Relaxed structures from a DFT study of the etch step *Zr + *NH2 + HCl(g) → *Zr-Cl + NH3(g) (HCl turning NH2 into NH3; once the site has reacted with 2 HCl) on bare ZrN(100)

They can include metastable forms and reference structures, such as a clean host or a free molecule. Learned potentials proposed many of the starting structures, and made any amorphous part.

A slab (Cl2H2N52Zr52), relaxed in r2SCAN+rVV10 with the first 52 atoms held:
108
Lattice="11.6696 0 0 0 11.6696 0 0 0 25" pbc="T T F"
N 0 0 6
Zr 2.244 0.449 6
N 4.488 0.898 6
Zr 6.732 1.347 6
N 8.977 1.795 6
Zr 11.221 2.244 6
N 1.795 2.693 6
Zr 4.04 3.142 6
N 6.284 3.591 6
Zr 8.528 4.04 6
N 10.772 4.488 6
Zr 1.347 4.937 6
N 3.591 5.386 6
Zr 5.835 5.835 6
N 8.079 6.284 6
Zr 10.323 6.732 6
N 0.898 7.181 6
Zr 3.142 7.63 6
N 5.386 8.079 6
Zr 7.63 8.528 6
N 9.874 8.977 6
Zr 0.449 9.425 6
N 2.693 9.874 6
Zr 4.937 10.323 6
N 7.181 10.772 6
Zr 9.425 11.221 6
Zr 0 0 8.289
N 2.244 0.449 8.289
Zr 4.488 0.898 8.289
N 6.732 1.347 8.289
Zr 8.977 1.795 8.289
N 11.221 2.244 8.289
Zr 1.795 2.693 8.289
N 4.04 3.142 8.289
Zr 6.284 3.591 8.289
N 8.528 4.04 8.289
Zr 10.772 4.488 8.289
N 1.347 4.937 8.289
Zr 3.591 5.386 8.289
N 5.835 5.835 8.289
Zr 8.079 6.284 8.289
N 10.323 6.732 8.289
Zr 0.898 7.181 8.289
N 3.142 7.63 8.289
Zr 5.386 8.079 8.289
N 7.63 8.528 8.289
Zr 9.874 8.977 8.289
N 0.449 9.425 8.289
Zr 2.693 9.874 8.289
N 4.937 10.323 8.289
Zr 7.181 10.772 8.289
N 9.425 11.221 8.289
N 0.001 0.013 10.632
Zr 2.232 0.424 10.565
N 4.489 0.908 10.605
Zr 6.751 1.346 10.569
N 8.995 1.788 10.616
Zr 11.226 2.235 10.563
N 1.798 2.702 10.617
Zr 4.048 3.159 10.565
N 6.296 3.596 10.611
Zr 8.543 4.033 10.556
N 10.774 4.476 10.644
Zr 1.323 4.961 10.553
N 3.57 5.398 10.608
Zr 5.822 5.839 10.564
N 8.078 6.279 10.618
Zr 10.335 6.729 10.565
N 0.889 7.175 10.645
Zr 3.113 7.65 10.609
N 5.383 8.089 10.609
Zr 7.639 8.528 10.57
N 9.864 8.961 10.644
Zr 0.45 9.428 10.608
N 2.704 9.877 10.631
Zr 4.922 10.331 10.574
N 7.184 10.765 10.606
Zr 9.454 11.202 10.602
N 2.33 0.589 12.776
Zr 4.516 0.929 12.753
Zr 8.982 1.757 12.781
N 11.24 2.208 12.825
Zr 1.825 2.734 12.758
Zr 6.28 3.594 12.768
N 8.506 4.021 12.84
N 1.337 4.958 12.842
Zr 3.593 5.431 12.77
Zr 8.068 6.261 12.766
N 10.259 6.63 12.758
Zr 5.36 8.079 12.776
Zr 7.211 10.78 12.773
Zr 0.04 0.049 12.898
N 6.739 1.362 12.917
N 4.051 3.167 12.9
N 5.837 5.83 12.91
Zr 0.869 7.096 12.889
N 7.634 8.514 12.894
Zr 9.796 8.928 12.882
Zr 2.735 9.931 12.903
N 4.924 10.337 12.894
Zr 10.737 4.47 12.97
N 3.11 7.672 12.963
N 9.467 11.196 12.957
N 1.275 10.653 14.513
Cl 11.234 8.202 14.999
H 1.74 11.374 15.063
H 0.831 10 15.151
Cl 10.769 4.328 15.443

A slab (Cl3H3N52Zr52), relaxed in r2SCAN+rVV10 with the first 52 atoms held:
110
Lattice="11.6696 0 0 0 11.6696 0 0 0 25" pbc="T T F"
N 0 0 6
Zr 2.244 0.449 6
N 4.488 0.898 6
Zr 6.732 1.347 6
N 8.977 1.795 6
Zr 11.221 2.244 6
N 1.795 2.693 6
Zr 4.04 3.142 6
N 6.284 3.591 6
Zr 8.528 4.04 6
N 10.772 4.488 6
Zr 1.347 4.937 6
N 3.591 5.386 6
Zr 5.835 5.835 6
N 8.079 6.284 6
Zr 10.323 6.732 6
N 0.898 7.181 6
Zr 3.142 7.63 6
N 5.386 8.079 6
Zr 7.63 8.528 6
N 9.874 8.977 6
Zr 0.449 9.425 6
N 2.693 9.874 6
Zr 4.937 10.323 6
N 7.181 10.772 6
Zr 9.425 11.221 6
Zr 0 0 8.289
N 2.244 0.449 8.289
Zr 4.488 0.898 8.289
N 6.732 1.347 8.289
Zr 8.977 1.795 8.289
N 11.221 2.244 8.289
Zr 1.795 2.693 8.289
N 4.04 3.142 8.289
Zr 6.284 3.591 8.289
N 8.528 4.04 8.289
Zr 10.772 4.488 8.289
N 1.347 4.937 8.289
Zr 3.591 5.386 8.289
N 5.835 5.835 8.289
Zr 8.079 6.284 8.289
N 10.323 6.732 8.289
Zr 0.898 7.181 8.289
N 3.142 7.63 8.289
Zr 5.386 8.079 8.289
N 7.63 8.528 8.289
Zr 9.874 8.977 8.289
N 0.449 9.425 8.289
Zr 2.693 9.874 8.289
N 4.937 10.323 8.289
Zr 7.181 10.772 8.289
N 9.425 11.221 8.289
N 11.66 0.019 10.621
Zr 2.222 0.425 10.596
N 4.479 0.88 10.61
Zr 6.73 1.349 10.572
N 8.983 1.797 10.62
Zr 11.219 2.255 10.555
N 1.79 2.699 10.62
Zr 4.041 3.124 10.566
N 6.297 3.588 10.613
Zr 8.549 4.046 10.56
Zr 1.332 4.957 10.567
N 3.586 5.385 10.616
Zr 5.846 5.822 10.565
N 8.092 6.282 10.615
Zr 10.343 6.748 10.588
N 0.892 7.171 10.641
Zr 3.109 7.643 10.57
N 5.387 8.073 10.608
Zr 7.656 8.524 10.563
N 9.872 8.981 10.617
Zr 0.454 9.421 10.601
N 2.699 9.877 10.629
Zr 4.912 10.314 10.569
N 7.176 10.765 10.609
Zr 9.447 11.213 10.585
N 10.778 4.499 10.653
Zr 4.464 0.892 12.777
Zr 8.961 1.789 12.779
N 11.21 2.256 12.823
Zr 1.811 2.686 12.778
Zr 6.284 3.576 12.772
N 1.362 4.959 12.842
Zr 3.617 5.37 12.757
Zr 8.097 6.275 12.777
N 3.246 7.553 12.811
Zr 5.414 8.06 12.754
Zr 7.182 10.791 12.77
Zr 11.64 0.133 12.873
N 2.238 0.428 12.923
N 6.72 1.353 12.914
N 4.049 3.142 12.915
N 8.513 4.036 12.851
N 5.846 5.816 12.892
N 10.349 6.745 12.87
Zr 0.933 7.154 12.909
N 7.611 8.528 12.881
Zr 9.737 8.965 12.87
Zr 2.729 9.846 12.895
N 4.911 10.312 12.888
N 9.409 11.232 12.877
Zr 10.769 4.5 12.982
N 1.534 8.709 14.489
H 2.183 8.254 15.133
H 0.832 9.163 15.065
Cl 11.528 0.016 15.532
Cl 10.812 4.447 15.455
Cl 9.824 9.086 15.529
H 10.63 10.425 15.58

A slab (Cl3H3N52Zr52), relaxed in r2SCAN+rVV10 with the first 52 atoms held:
110
Lattice="11.6696 0 0 0 11.6696 0 0 0 25" pbc="T T F"
N 0 0 6
Zr 2.244 0.449 6
N 4.488 0.898 6
Zr 6.732 1.347 6
N 8.977 1.795 6
Zr 11.221 2.244 6
N 1.795 2.693 6
Zr 4.04 3.142 6
N 6.284 3.591 6
Zr 8.528 4.04 6
N 10.772 4.488 6
Zr 1.347 4.937 6
N 3.591 5.386 6
Zr 5.835 5.835 6
N 8.079 6.284 6
Zr 10.323 6.732 6
N 0.898 7.181 6
Zr 3.142 7.63 6
N 5.386 8.079 6
Zr 7.63 8.528 6
N 9.874 8.977 6
Zr 0.449 9.425 6
N 2.693 9.874 6
Zr 4.937 10.323 6
N 7.181 10.772 6
Zr 9.425 11.221 6
Zr 0 0 8.289
N 2.244 0.449 8.289
Zr 4.488 0.898 8.289
N 6.732 1.347 8.289
Zr 8.977 1.795 8.289
N 11.221 2.244 8.289
Zr 1.795 2.693 8.289
N 4.04 3.142 8.289
Zr 6.284 3.591 8.289
N 8.528 4.04 8.289
Zr 10.772 4.488 8.289
N 1.347 4.937 8.289
Zr 3.591 5.386 8.289
N 5.835 5.835 8.289
Zr 8.079 6.284 8.289
N 10.323 6.732 8.289
Zr 0.898 7.181 8.289
N 3.142 7.63 8.289
Zr 5.386 8.079 8.289
N 7.63 8.528 8.289
Zr 9.874 8.977 8.289
N 0.449 9.425 8.289
Zr 2.693 9.874 8.289
N 4.937 10.323 8.289
Zr 7.181 10.772 8.289
N 9.425 11.221 8.289
N 11.664 0.014 10.63
Zr 2.229 0.418 10.569
N 4.485 0.906 10.607
Zr 6.75 1.349 10.57
N 8.995 1.791 10.625
Zr 11.225 2.239 10.563
N 1.798 2.694 10.616
Zr 4.047 3.153 10.563
N 6.299 3.596 10.615
Zr 8.547 4.044 10.555
Zr 1.33 4.957 10.557
N 3.582 5.393 10.605
Zr 5.833 5.836 10.568
N 8.082 6.287 10.623
Zr 10.339 6.735 10.591
N 0.884 7.175 10.617
Zr 3.107 7.642 10.596
N 5.381 8.089 10.613
Zr 7.646 8.533 10.565
N 9.87 8.962 10.623
Zr 0.449 9.428 10.599
N 2.703 9.869 10.631
Zr 4.914 10.333 10.573
N 7.176 10.767 10.605
Zr 9.449 11.2 10.594
N 10.778 4.482 10.653
N 2.316 0.561 12.803
Zr 4.507 0.921 12.757
Zr 8.982 1.77 12.787
N 11.236 2.201 12.816
Zr 1.815 2.724 12.759
Zr 6.286 3.597 12.771
N 8.505 4.028 12.83
Zr 3.605 5.409 12.765
Zr 8.082 6.272 12.784
Zr 5.37 8.076 12.773
Zr 7.194 10.787 12.769
Zr 0.029 0.035 12.891
N 6.736 1.365 12.916
N 4.055 3.155 12.893
N 1.343 4.923 12.857
N 5.842 5.829 12.909
N 10.315 6.708 12.865
Zr 0.924 7.051 12.87
N 3.137 7.661 12.919
N 7.603 8.516 12.872
Zr 9.736 8.953 12.884
Zr 2.721 9.92 12.9
N 4.916 10.329 12.894
N 9.45 11.22 12.92
Zr 10.745 4.477 12.984
N 1.18 10.537 14.49
H 0.72 9.849 15.077
H 1.601 11.221 15.121
Cl 10.617 4.148 15.439
Cl 0.882 7.262 15.534
Cl 9.864 8.836 15.518
H 11.222 7.935 15.588

A slab (Cl3N51Zr52), relaxed in r2SCAN+rVV10 with the first 52 atoms held:
106
Lattice="11.6696 0 0 0 11.6696 0 0 0 25" pbc="T T F"
N 0 0 6
Zr 2.244 0.449 6
N 4.488 0.898 6
Zr 6.732 1.347 6
N 8.977 1.795 6
Zr 11.221 2.244 6
N 1.795 2.693 6
Zr 4.04 3.142 6
N 6.284 3.591 6
Zr 8.528 4.04 6
N 10.772 4.488 6
Zr 1.347 4.937 6
N 3.591 5.386 6
Zr 5.835 5.835 6
N 8.079 6.284 6
Zr 10.323 6.732 6
N 0.898 7.181 6
Zr 3.142 7.63 6
N 5.386 8.079 6
Zr 7.63 8.528 6
N 9.874 8.977 6
Zr 0.449 9.425 6
N 2.693 9.874 6
Zr 4.937 10.323 6
N 7.181 10.772 6
Zr 9.425 11.221 6
Zr 0 0 8.289
N 2.244 0.449 8.289
Zr 4.488 0.898 8.289
N 6.732 1.347 8.289
Zr 8.977 1.795 8.289
N 11.221 2.244 8.289
Zr 1.795 2.693 8.289
N 4.04 3.142 8.289
Zr 6.284 3.591 8.289
N 8.528 4.04 8.289
Zr 10.772 4.488 8.289
N 1.347 4.937 8.289
Zr 3.591 5.386 8.289
N 5.835 5.835 8.289
Zr 8.079 6.284 8.289
N 10.323 6.732 8.289
Zr 0.898 7.181 8.289
N 3.142 7.63 8.289
Zr 5.386 8.079 8.289
N 7.63 8.528 8.289
Zr 9.874 8.977 8.289
N 0.449 9.425 8.289
Zr 2.693 9.874 8.289
N 4.937 10.323 8.289
Zr 7.181 10.772 8.289
N 9.425 11.221 8.289
N 11.667 0.025 10.605
Zr 2.237 0.433 10.598
N 4.485 0.905 10.612
Zr 6.734 1.349 10.574
N 8.983 1.798 10.618
Zr 11.214 2.259 10.558
N 1.791 2.696 10.631
Zr 4.034 3.162 10.559
N 6.288 3.594 10.63
Zr 8.543 4.046 10.559
Zr 1.35 4.948 10.561
Zr 5.814 5.826 10.56
N 8.075 6.284 10.628
Zr 10.341 6.731 10.584
N 0.901 7.166 10.621
Zr 3.128 7.618 10.586
N 5.388 8.079 10.62
Zr 7.641 8.526 10.566
N 9.864 8.966 10.605
Zr 0.449 9.424 10.557
N 2.708 9.864 10.606
Zr 4.927 10.324 10.562
N 7.176 10.767 10.605
Zr 9.442 11.211 10.598
N 10.778 4.489 10.655
N 3.583 5.387 10.658
Zr 11.656 0.059 12.81
Zr 4.468 0.89 12.769
Zr 8.976 1.774 12.778
N 11.226 2.22 12.825
Zr 1.804 2.681 12.786
N 4.051 3.139 12.842
Zr 6.277 3.586 12.78
N 8.508 4.033 12.842
N 1.345 4.952 12.802
N 5.852 5.829 12.842
Zr 8.101 6.287 12.777
Zr 0.911 7.12 12.825
Zr 5.37 8.073 12.776
Zr 9.812 8.971 12.807
Zr 2.75 9.898 12.807
Zr 7.199 10.783 12.77
N 2.242 0.464 12.948
N 6.719 1.359 12.908
N 10.323 6.728 12.892
N 3.146 7.636 12.886
N 7.64 8.526 12.884
N 4.929 10.317 12.883
N 9.421 11.226 12.95
Zr 10.755 4.498 12.983
Zr 3.596 5.404 12.991
Cl 0.454 9.438 14.496
Cl 10.774 4.383 15.444
Cl 3.619 5.347 15.453

A slab (Cl3N51Zr52), relaxed in r2SCAN+rVV10 with the first 52 atoms held:
106
Lattice="11.6696 0 0 0 11.6696 0 0 0 25" pbc="T T F"
N 0 0 6
Zr 2.244 0.449 6
N 4.488 0.898 6
Zr 6.732 1.347 6
N 8.977 1.795 6
Zr 11.221 2.244 6
N 1.795 2.693 6
Zr 4.04 3.142 6
N 6.284 3.591 6
Zr 8.528 4.04 6
N 10.772 4.488 6
Zr 1.347 4.937 6
N 3.591 5.386 6
Zr 5.835 5.835 6
N 8.079 6.284 6
Zr 10.323 6.732 6
N 0.898 7.181 6
Zr 3.142 7.63 6
N 5.386 8.079 6
Zr 7.63 8.528 6
N 9.874 8.977 6
Zr 0.449 9.425 6
N 2.693 9.874 6
Zr 4.937 10.323 6
N 7.181 10.772 6
Zr 9.425 11.221 6
Zr 0 0 8.289
N 2.244 0.449 8.289
Zr 4.488 0.898 8.289
N 6.732 1.347 8.289
Zr 8.977 1.795 8.289
N 11.221 2.244 8.289
Zr 1.795 2.693 8.289
N 4.04 3.142 8.289
Zr 6.284 3.591 8.289
N 8.528 4.04 8.289
Zr 10.772 4.488 8.289
N 1.347 4.937 8.289
Zr 3.591 5.386 8.289
N 5.835 5.835 8.289
Zr 8.079 6.284 8.289
N 10.323 6.732 8.289
Zr 0.898 7.181 8.289
N 3.142 7.63 8.289
Zr 5.386 8.079 8.289
N 7.63 8.528 8.289
Zr 9.874 8.977 8.289
N 0.449 9.425 8.289
Zr 2.693 9.874 8.289
N 4.937 10.323 8.289
Zr 7.181 10.772 8.289
N 9.425 11.221 8.289
N 11.659 0.02 10.611
Zr 2.235 0.431 10.599
N 4.488 0.894 10.617
Zr 6.738 1.33 10.564
N 8.979 1.792 10.632
Zr 11.214 2.251 10.559
N 1.79 2.697 10.618
Zr 4.04 3.142 10.571
N 6.295 3.584 10.627
Zr 8.545 4.042 10.562
Zr 1.329 4.943 10.556
N 3.578 5.385 10.612
Zr 5.834 5.834 10.569
N 8.081 6.292 10.628
Zr 10.336 6.732 10.586
N 0.897 7.167 10.609
Zr 3.126 7.638 10.601
N 5.393 8.087 10.619
Zr 7.638 8.545 10.557
N 9.861 8.968 10.62
Zr 0.445 9.424 10.557
N 2.715 9.875 10.602
Zr 4.947 10.331 10.557
Zr 9.428 11.209 10.585
N 10.775 4.485 10.652
N 7.181 10.769 10.651
Zr 11.666 0.055 12.81
Zr 4.466 0.899 12.779
Zr 8.979 1.778 12.787
N 11.223 2.215 12.829
Zr 1.805 2.678 12.779
Zr 6.274 3.595 12.775
N 1.353 4.952 12.824
Zr 3.601 5.409 12.771
Zr 8.095 6.275 12.78
Zr 0.918 7.118 12.817
Zr 5.371 8.07 12.778
N 7.649 8.52 12.827
Zr 9.813 8.968 12.818
Zr 2.752 9.89 12.808
N 4.911 10.319 12.823
N 2.243 0.457 12.949
N 6.725 1.365 12.851
N 4.047 3.155 12.906
N 8.512 4.028 12.852
N 5.852 5.829 12.909
N 10.321 6.73 12.889
N 3.149 7.633 12.949
N 9.42 11.222 12.896
Zr 10.763 4.498 12.979
Zr 7.189 10.784 12.98
Cl 0.443 9.44 14.495
Cl 10.857 4.407 15.448
Cl 7.046 10.702 15.447

A slab (Cl3N51Zr52), relaxed in r2SCAN+rVV10 with the first 52 atoms held:
106
Lattice="11.6696 0 0 0 11.6696 0 0 0 25" pbc="T T F"
N 0 0 6
Zr 2.244 0.449 6
N 4.488 0.898 6
Zr 6.732 1.346 6
N 8.977 1.795 6
Zr 11.221 2.244 6
N 1.795 2.693 6
Zr 4.04 3.142 6
N 6.284 3.591 6
Zr 8.528 4.04 6
N 10.772 4.488 6
Zr 1.346 4.937 6
N 3.591 5.386 6
Zr 5.835 5.835 6
N 8.079 6.284 6
Zr 10.323 6.732 6
N 0.898 7.181 6
Zr 3.142 7.63 6
N 5.386 8.079 6
Zr 7.63 8.528 6
N 9.874 8.977 6
Zr 0.449 9.425 6
N 2.693 9.874 6
Zr 4.937 10.323 6
N 7.181 10.772 6
Zr 9.425 11.221 6
Zr 0 0 8.289
N 2.244 0.449 8.289
Zr 4.488 0.898 8.289
N 6.732 1.346 8.289
Zr 8.977 1.795 8.289
N 11.221 2.244 8.289
Zr 1.795 2.693 8.289
N 4.04 3.142 8.289
Zr 6.284 3.591 8.289
N 8.528 4.04 8.289
Zr 10.772 4.488 8.289
N 1.346 4.937 8.289
Zr 3.591 5.386 8.289
N 5.835 5.835 8.289
Zr 8.079 6.284 8.289
N 10.323 6.732 8.289
Zr 0.898 7.181 8.289
N 3.142 7.63 8.289
Zr 5.386 8.079 8.289
N 7.63 8.528 8.289
Zr 9.874 8.977 8.289
N 0.449 9.425 8.289
Zr 2.693 9.874 8.289
N 4.937 10.323 8.289
Zr 7.181 10.772 8.289
N 9.425 11.221 8.289
N 0 0.021 10.602
Zr 2.236 0.433 10.602
N 4.49 0.886 10.612
Zr 6.733 1.348 10.57
N 8.98 1.795 10.618
Zr 11.213 2.253 10.557
N 1.788 2.7 10.619
Zr 4.04 3.142 10.569
N 6.29 3.602 10.628
Zr 8.544 4.045 10.564
Zr 1.329 4.945 10.557
N 3.582 5.388 10.628
Zr 5.832 5.852 10.563
N 8.082 6.286 10.631
Zr 10.335 6.734 10.585
N 0.907 7.167 10.62
Zr 3.142 7.643 10.586
Zr 7.623 8.52 10.56
N 9.854 8.966 10.611
Zr 0.45 9.422 10.557
N 2.707 9.873 10.61
Zr 4.931 10.306 10.556
N 7.177 10.767 10.619
Zr 9.444 11.212 10.599
N 10.774 4.488 10.652
N 5.388 8.082 10.652
Zr 11.655 0.057 12.809
Zr 4.465 0.908 12.771
Zr 8.976 1.772 12.78
N 11.225 2.217 12.824
Zr 1.804 2.677 12.779
Zr 6.279 3.582 12.776
N 1.353 4.956 12.826
Zr 3.598 5.402 12.78
Zr 8.096 6.286 12.788
Zr 0.906 7.122 12.819
N 7.658 8.53 12.829
Zr 9.82 8.973 12.809
Zr 2.757 9.895 12.818
N 4.922 10.33 12.823
Zr 7.196 10.781 12.779
N 6.72 1.355 12.906
N 4.046 3.159 12.909
N 8.509 4.031 12.85
N 5.846 5.819 12.852
N 10.321 6.727 12.893
N 3.144 7.629 12.89
N 9.417 11.22 12.949
N 2.242 0.455 12.951
Zr 10.76 4.499 12.979
Zr 5.375 8.069 12.979
Cl 0.438 9.416 14.495
Cl 10.845 4.368 15.447
Cl 5.461 8.164 15.449

A slab (Cl3N51Zr52), relaxed in r2SCAN+rVV10 with the first 52 atoms held:
106
Lattice="11.6696 0 0 0 11.6696 0 0 0 25" pbc="T T F"
N 0 0 6
Zr 2.244 0.449 6
N 4.488 0.898 6
Zr 6.732 1.347 6
N 8.977 1.795 6
Zr 11.221 2.244 6
N 1.795 2.693 6
Zr 4.04 3.142 6
N 6.284 3.591 6
Zr 8.528 4.04 6
N 10.772 4.488 6
Zr 1.347 4.937 6
N 3.591 5.386 6
Zr 5.835 5.835 6
N 8.079 6.284 6
Zr 10.323 6.732 6
N 0.898 7.181 6
Zr 3.142 7.63 6
N 5.386 8.079 6
Zr 7.63 8.528 6
N 9.874 8.977 6
Zr 0.449 9.425 6
N 2.693 9.874 6
Zr 4.937 10.323 6
N 7.181 10.772 6
Zr 9.425 11.221 6
Zr 0 0 8.289
N 2.244 0.449 8.289
Zr 4.488 0.898 8.289
N 6.732 1.347 8.289
Zr 8.977 1.795 8.289
N 11.221 2.244 8.289
Zr 1.795 2.693 8.289
N 4.04 3.142 8.289
Zr 6.284 3.591 8.289
N 8.528 4.04 8.289
Zr 10.772 4.488 8.289
N 1.347 4.937 8.289
Zr 3.591 5.386 8.289
N 5.835 5.835 8.289
Zr 8.079 6.284 8.289
N 10.323 6.732 8.289
Zr 0.898 7.181 8.289
N 3.142 7.63 8.289
Zr 5.386 8.079 8.289
N 7.63 8.528 8.289
Zr 9.874 8.977 8.289
N 0.449 9.425 8.289
Zr 2.693 9.874 8.289
N 4.937 10.323 8.289
Zr 7.181 10.772 8.289
N 9.425 11.221 8.289
Zr 4.913 10.331 10.546
N 0.008 0.024 10.618
Zr 2.247 0.431 10.568
Zr 6.719 1.347 10.575
N 8.972 1.794 10.617
Zr 11.208 2.254 10.559
N 1.788 2.695 10.632
Zr 4.042 3.13 10.577
N 6.291 3.588 10.624
Zr 8.541 4.042 10.564
Zr 1.329 4.951 10.556
N 3.575 5.382 10.615
Zr 5.83 5.822 10.567
N 8.083 6.282 10.621
Zr 10.341 6.735 10.587
N 0.901 7.173 10.618
Zr 3.125 7.647 10.605
N 5.392 8.086 10.616
Zr 7.645 8.523 10.561
N 9.867 8.968 10.607
Zr 0.461 9.427 10.566
N 2.705 9.882 10.642
N 7.174 10.765 10.611
Zr 9.442 11.213 10.585
N 4.481 0.893 10.664
N 10.774 4.49 10.652
N 4.981 10.285 12.747
Zr 11.644 0.054 12.809
N 2.187 0.488 12.795
Zr 8.973 1.774 12.777
N 11.222 2.218 12.828
Zr 1.797 2.692 12.779
Zr 6.269 3.583 12.783
N 8.509 4.027 12.848
N 1.351 4.96 12.83
Zr 3.596 5.411 12.772
Zr 8.096 6.28 12.779
Zr 0.921 7.132 12.827
Zr 5.378 8.056 12.768
Zr 9.818 8.97 12.81
Zr 7.194 10.776 12.767
Zr 4.461 0.883 12.912
N 6.714 1.347 12.906
N 4.033 3.141 12.91
N 5.85 5.82 12.906
N 10.322 6.728 12.887
N 7.645 8.524 12.877
Zr 2.806 9.929 12.928
N 9.412 11.224 12.938
Zr 10.76 4.505 12.978
N 3.158 7.65 12.963
Cl 0.368 9.441 14.502
Cl 3.786 11.41 15.224
Cl 10.818 4.407 15.451

A slab (Cl3N51Zr52), relaxed in r2SCAN+rVV10 with the first 52 atoms held:
106
Lattice="11.6696 0 0 0 11.6696 0 0 0 25" pbc="T T F"
N 0 0 6
Zr 2.244 0.449 6
N 4.488 0.898 6
Zr 6.732 1.347 6
N 8.977 1.795 6
Zr 11.221 2.244 6
N 1.795 2.693 6
Zr 4.04 3.142 6
N 6.284 3.591 6
Zr 8.528 4.04 6
N 10.772 4.488 6
Zr 1.347 4.937 6
N 3.591 5.386 6
Zr 5.835 5.835 6
N 8.079 6.284 6
Zr 10.323 6.732 6
N 0.898 7.181 6
Zr 3.142 7.63 6
N 5.386 8.079 6
Zr 7.63 8.528 6
N 9.874 8.977 6
Zr 0.449 9.425 6
N 2.693 9.874 6
Zr 4.937 10.323 6
N 7.181 10.772 6
Zr 9.425 11.221 6
Zr 0 0 8.289
N 2.244 0.449 8.289
Zr 4.488 0.898 8.289
N 6.732 1.347 8.289
Zr 8.977 1.795 8.289
N 11.221 2.244 8.289
Zr 1.795 2.693 8.289
N 4.04 3.142 8.289
Zr 6.284 3.591 8.289
N 8.528 4.04 8.289
Zr 10.772 4.488 8.289
N 1.347 4.937 8.289
Zr 3.591 5.386 8.289
N 5.835 5.835 8.289
Zr 8.079 6.284 8.289
N 10.323 6.732 8.289
Zr 0.898 7.181 8.289
N 3.142 7.63 8.289
Zr 5.386 8.079 8.289
N 7.63 8.528 8.289
Zr 9.874 8.977 8.289
N 0.449 9.425 8.289
Zr 2.693 9.874 8.289
N 4.937 10.323 8.289
Zr 7.181 10.772 8.289
N 9.425 11.221 8.289
N 0.008 0.017 10.622
Zr 2.239 0.418 10.588
N 4.484 0.892 10.616
Zr 6.732 1.353 10.57
N 8.98 1.792 10.618
Zr 11.214 2.248 10.563
N 1.788 2.69 10.63
Zr 4.037 3.14 10.573
N 6.292 3.594 10.617
Zr 8.545 4.044 10.561
Zr 1.326 4.948 10.562
N 3.572 5.393 10.622
Zr 5.829 5.829 10.571
N 8.082 6.283 10.62
Zr 10.338 6.737 10.582
N 0.902 7.172 10.629
Zr 3.121 7.653 10.588
N 5.387 8.085 10.62
Zr 7.639 8.525 10.559
N 9.862 8.967 10.603
Zr 0.465 9.425 10.569
N 2.702 9.875 10.627
Zr 4.9 10.322 10.552
N 7.172 10.769 10.612
Zr 9.452 11.21 10.586
N 10.774 4.488 10.653
Zr 11.653 0.043 12.826
Zr 4.476 0.912 12.782
Zr 8.974 1.774 12.777
N 11.229 2.211 12.832
Zr 1.804 2.685 12.782
Zr 6.272 3.589 12.775
N 8.511 4.03 12.844
N 1.35 4.961 12.834
Zr 3.598 5.401 12.774
Zr 8.087 6.28 12.777
Zr 0.902 7.131 12.837
Zr 5.379 8.063 12.779
Zr 9.8 8.968 12.812
N 4.967 10.329 12.789
Zr 7.188 10.783 12.764
N 2.239 0.459 12.895
N 6.727 1.357 12.905
N 4.04 3.156 12.914
N 5.842 5.826 12.909
N 10.311 6.716 12.873
N 3.146 7.631 12.9
N 7.633 8.527 12.88
N 9.406 11.227 12.924
Zr 10.758 4.497 12.979
Zr 2.83 9.905 13.025
Cl 0.138 9.363 14.519
Cl 10.808 4.397 15.449
Cl 3.341 10.022 15.464

A slab (Cl3N51Zr52), relaxed in r2SCAN+rVV10 with the first 52 atoms held:
106
Lattice="11.6696 0 0 0 11.6696 0 0 0 25" pbc="T T F"
N 0 0 6
Zr 2.244 0.449 6
N 4.488 0.898 6
Zr 6.732 1.347 6
N 8.977 1.795 6
Zr 11.221 2.244 6
N 1.795 2.693 6
Zr 4.04 3.142 6
N 6.284 3.591 6
Zr 8.528 4.04 6
N 10.772 4.488 6
Zr 1.347 4.937 6
N 3.591 5.386 6
Zr 5.835 5.835 6
N 8.079 6.284 6
Zr 10.323 6.732 6
N 0.898 7.181 6
Zr 3.142 7.63 6
N 5.386 8.079 6
Zr 7.63 8.528 6
N 9.874 8.977 6
Zr 0.449 9.425 6
N 2.693 9.874 6
Zr 4.937 10.323 6
N 7.181 10.772 6
Zr 9.425 11.221 6
Zr 0 0 8.289
N 2.244 0.449 8.289
Zr 4.488 0.898 8.289
N 6.732 1.347 8.289
Zr 8.977 1.795 8.289
N 11.221 2.244 8.289
Zr 1.795 2.693 8.289
N 4.04 3.142 8.289
Zr 6.284 3.591 8.289
N 8.528 4.04 8.289
Zr 10.772 4.488 8.289
N 1.347 4.937 8.289
Zr 3.591 5.386 8.289
N 5.835 5.835 8.289
Zr 8.079 6.284 8.289
N 10.323 6.732 8.289
Zr 0.898 7.181 8.289
N 3.142 7.63 8.289
Zr 5.386 8.079 8.289
N 7.63 8.528 8.289
Zr 9.874 8.977 8.289
N 0.449 9.425 8.289
Zr 2.693 9.874 8.289
N 4.937 10.323 8.289
Zr 7.181 10.772 8.289
N 9.425 11.221 8.289
N 11.664 0.016 10.622
Zr 2.234 0.426 10.593
N 4.487 0.896 10.605
Zr 6.738 1.352 10.574
N 8.986 1.788 10.628
Zr 11.215 2.251 10.562
N 1.791 2.696 10.622
Zr 4.042 3.142 10.568
N 6.296 3.593 10.616
Zr 8.549 4.047 10.563
Zr 1.327 4.95 10.561
N 3.578 5.388 10.612
Zr 5.836 5.829 10.568
N 8.085 6.287 10.632
Zr 10.334 6.746 10.587
N 0.889 7.172 10.629
Zr 3.116 7.641 10.588
N 5.398 8.085 10.613
Zr 7.671 8.531 10.553
N 9.866 8.969 10.632
Zr 0.428 9.42 10.569
N 2.706 9.873 10.594
Zr 4.931 10.328 10.558
N 7.184 10.767 10.621
Zr 9.45 11.197 10.582
N 10.776 4.493 10.659
Zr 0.002 0.044 12.826
Zr 4.477 0.904 12.769
Zr 8.977 1.78 12.78
N 11.226 2.211 12.83
Zr 1.805 2.685 12.777
Zr 6.28 3.587 12.774
N 1.351 4.96 12.829
Zr 3.602 5.407 12.767
Zr 8.087 6.273 12.791
Zr 0.918 7.131 12.836
Zr 5.38 8.069 12.763
N 7.603 8.52 12.79
Zr 2.769 9.893 12.811
Zr 7.188 10.789 12.78
N 2.253 0.472 12.926
N 6.729 1.358 12.911
N 4.044 3.156 12.903
N 8.517 4.029 12.855
N 5.844 5.827 12.906
N 10.322 6.729 12.861
N 3.16 7.625 12.925
N 4.937 10.322 12.88
N 9.421 11.222 12.89
Zr 10.762 4.499 12.988
Zr 9.742 8.954 13.033
Cl 0.759 9.501 14.52
Cl 10.869 4.395 15.448
Cl 9.224 8.862 15.459
